DFT results

Calculations on ordered Cd0.5Hg0.5Te (No. 26) (uniaxially strained by +2.4% along [100]) with DFT (PBEsol) yield an E_strain of 2.134 meV per atom and a uniaxial stress σ (positive in tension) of 0.876 GPa.
With DFT (PBEsol), we obtain for Cd3GeIn2O8 (No. 8) (under biaxial strain of -1.5% in the (001) plane) an E_strain of 2.849 meV per atom and an average in-plane stress (σxx + σyy)/2 (tensile > 0) of -2.234 GPa.
Calculations on Ag3Cu3Sn2 (Pmm2) (-1% biaxial strain in the (001) plane) with PET-OMAD-S (machine-learned potential) yield an E_strain of 1.081 meV per atom and an average in-plane stress (σxx + σyy)/2 (tensile > 0) of -1.340 GPa.
Calculations on tetragonal H2Ti (under biaxial strain of +0.8% in the (001) plane) with PET-OMAD-S (machine-learned potential) yield an E_strain of 0.173 meV per atom and an average in-plane stress (σxx + σyy)/2 (tensile > 0) of 0.645 GPa.
Calculations on PSe3Sr (No. 14) (under biaxial strain of -1.5% in the (001) plane) with DFT (PBE) yield an E_strain of 1.741 meV per atom and an average in-plane stress (σxx + σyy)/2 (tensile > 0) of -0.549 GPa.
With DFT (PBE), we obtain for wurtzite AlAs (No. 186) (under biaxial strain of -1.5% in the (0001) plane) an E_strain of 5.292 meV per atom and an average in-plane stress (σxx + σyy)/2 (tensile > 0) of -2.431 GPa.
Calculations on Br3Cs2I3Sn2 (No. 65) (uniaxially strained by -1.5% along [100]) with DFT (r2SCAN) yield an E_strain of 1.365 meV per atom and a uniaxial stress σ (positive in tension) of -0.681 GPa.
With SevenNet-0 (machine-learned potential), we obtain for Ag4Cl3F (No. 123) (under biaxial strain of -0.5% in the (110) plane) an E_strain of 0.057 meV per atom and an average in-plane stress (σxx + σyy)/2 (tensile > 0) of -0.090 GPa.
Calculations on 4H-SiC (P63mc) (-1.2% biaxial strain in the (0001) plane) with DFT (PBE) yield an E_strain of 5.714 meV per atom and an average in-plane stress (σxx + σyy)/2 (tensile > 0) of -7.347 GPa.
With DFT (PBEsol), we obtain for NbP (No. 109) (under biaxial strain of +1% in the (001) plane) an E_strain of 3.769 meV per atom and an average in-plane stress (σxx + σyy)/2 (tensile > 0) of 4.051 GPa.
Calculations on AlN5Sc2Y2 (No. 160) (under biaxial strain of +2.25% in the (0001) plane) with DFT (PBE) yield an E_strain of 15.28 meV per atom and an average in-plane stress (σxx + σyy)/2 (tensile > 0) of 8.591 GPa.
With rev-vdW-DF2, we obtain for Au2Ge2Te5 (No. 164) (uniaxially strained by -1.6% along [1-100]) an E_strain of 1.239 meV per atom and a uniaxial stress σ (positive in tension) of -0.978 GPa.
Calculations on HfO6Sr2Ti (No. 225) (under biaxial strain of +0.8% in the (001) plane) with PET-MAD-S 1.6 (machine-learned potential) yield an E_strain of 1.918 meV per atom and an average in-plane stress (σxx + σyy)/2 (tensile > 0) of 2.937 GPa.
Calculations on ordered Ga0.5Al0.5N (No. 156) (uniaxially strained by +2% along [0001], zero transverse strain) with SevenNet-l3i5+D3(BJ) (machine-learned potential) yield an E_strain of 4.902 meV per atom and a uniaxial stress σ (positive in tension) of 7.099 GPa.
Calculations on C5MoSi4 (No. 156) (uniaxially strained by +3% along [0001], zero transverse strain) with MACE-MPA-0 (machine-learned potential) yield an E_strain of 12.87 meV per atom and a uniaxial stress σ (positive in tension) of 12.55 GPa.
Calculations on 1T-HfSe2 (P-3m1) (-2% biaxial strain in the (0001) plane) with PET-MAD-S 1.6+D3(BJ) (machine-learned potential) yield an E_strain of 8.828 meV per atom and an average in-plane stress (σxx + σyy)/2 (tensile > 0) of -2.946 GPa.
With Stillinger-Weber (force field), we obtain for a sheet of WSSe (-1% biaxial strain in its plane) an E_strain of 2.909 meV per atom and a mean in-plane stress (σxx + σyy)/2 (negative in compression) of -1.602 N/m.
With DFT (r2SCAN), we obtain for Mg3Pb5S7Se (No. 160) (under biaxial strain of +1.6% in the (0001) plane) an E_strain of 3.521 meV per atom and an average in-plane stress (σxx + σyy)/2 (tensile > 0) of 1.526 GPa.
With DFT (PBE), we obtain for LuRbSe2 (No. 166) (uniaxially strained by +3% along [0001]) an E_strain of 4.862 meV per atom and a uniaxial stress σ (positive in tension) of 1.757 GPa.
With PET-OMAD-S+D3(BJ) (machine-learned potential), we obtain for ordered Cd0.75Hg0.25Te (No. 156) (under biaxial strain of +1% in the (0001) plane) an E_strain of 1.498 meV per atom and an average in-plane stress (σxx + σyy)/2 (tensile > 0) of 0.722 GPa.
With MACE-MPA-0 (machine-learned potential), we obtain for NaCl-type CdTe (under biaxial strain of -1.5% in the (001) plane) an E_strain of 3.533 meV per atom and an average in-plane stress (σxx + σyy)/2 (tensile > 0) of -1.355 GPa.
Calculations on ordered Zr0.5Ti0.5O2 (No. 13) (+2% biaxial strain parallel to (010), zero out-of-plane strain) with DFT (PBEsol) yield an E_strain of 11.26 meV per atom and an average in-plane stress (σxx + σyy)/2 (tensile > 0) of 7.224 GPa.
With PET-OMAD-S (machine-learned potential), we obtain for N2SnZn (No. 160) (+2% biaxial strain parallel to (0001), zero out-of-plane strain) an E_strain of 11.13 meV per atom and an average in-plane stress (σxx + σyy)/2 (tensile > 0) of 6.368 GPa.
With DFT (PBEsol), we obtain for Pb4Se5Sn (No. 166) (under biaxial strain of +0.5% in the (0001) plane) an E_strain of 0.304 meV per atom and an average in-plane stress (σxx + σyy)/2 (tensile > 0) of 0.367 GPa.
With GFN1-xTB (tight binding), we obtain for 3R-MoSSe (No. 160) (uniaxially strained by +2% along [11-20]) an E_strain of 2.884 meV per atom and a uniaxial stress σ (positive in tension) of 2.421 GPa.
With SCAN, we obtain for MgNb2O9Sr3 (No. 164) (uniaxially strained by +0.5% along [11-20]) (remark: doubtful: it includes the strain energy of another functional's geometry) an E_strain of 0.551 meV per atom.
With PET-OMat-S (machine-learned potential), we obtain for CaCl2-type Br2Ca (No. 58) (uniaxially strained by -0.5% along [010]) an E_strain of 0.036 meV per atom and a uniaxial stress σ (positive in tension) of -0.100 GPa.
With DFT (PBE), we obtain for As3BGa2 (No. 156) (under biaxial strain of +2.4% in the (10-10) plane) an E_strain of 11.22 meV per atom and an average in-plane stress (σxx + σyy)/2 (tensile > 0) of 3.619 GPa.
Calculations on Fe2Ni (No. 12) (under biaxial strain of +0.5% in the (001) plane) with MEAM (force field) yield an E_strain of 0.360 meV per atom and an average in-plane stress (σxx + σyy)/2 (tensile > 0) of 0.985 GPa.
With PET-MAD-S 1.6 (machine-learned potential), we obtain for PdPtSi2 (No. 26) (uniaxially strained by -1% along [001]) an E_strain of 0.694 meV per atom and a uniaxial stress σ (positive in tension) of -1.494 GPa.
With EAM (force field), we obtain for Co5Pd (No. 155) (uniaxially strained by -2% along [1-100]) an E_strain of 2.363 meV per atom and a uniaxial stress σ (positive in tension) of -3.355 GPa.
Calculations on Co3NiSi8 (No. 65) (under biaxial strain of +0.8% in the (010) plane) with CHGNet 0.3.0 (machine-learned potential) yield an E_strain of 0.340 meV per atom and an average in-plane stress (σxx + σyy)/2 (tensile > 0) of 0.548 GPa.